Simulation summary

We ran HSE06-D3(BJ)//r²SCAN+rVV10 on the reaction SiH4(g) → SiH3* + H* (dissociative adsorption) at two top atoms that surface each other across a trough (bare Si and bare Si) on otherwise H-covered Si(110) (1.25 nm² cell) (remark: r2SCAN+rVV10 missed its lab check on barriers; a barrierless path may exist) and found that its Ea from the adsorbed state is 0.12 eV, its transition-state energy relative to the separated reactants is -0.16 eV, its Ea,rev is 2.35 eV and its max(Ej − Ei) over all states i and later states j of the reaction path is 0.12 eV.

We ran rev-vdW-DF2//r²SCAN+rVV10 on the reaction O-SiH2(NEt2)* + H → O-SiH2(NEtCHMe)* + H2 (hydrogen abstraction by a radical; following O-H* + SiH2(NEt2)2 → O-SiH2(NEt2)* + HNEt2; the grafted Si is bonded to one O of the surface) on hydroxylated α-cristobalite SiO2(101) (single silanols, 4.9 OH/nm²) (1.63 nm² surface cell) (remark: not checked against measurements) and found that its activation energy Ea measured from the adsorbed state is -0.03 eV, its transition-state energy relative to the separated reactants is -0.11 eV, its reverse barrier height measured from the adsorbed product state is 0.53 eV and its overall energy barrier including desorption (largest rise from any state to a subsequent one) is 0.05 eV.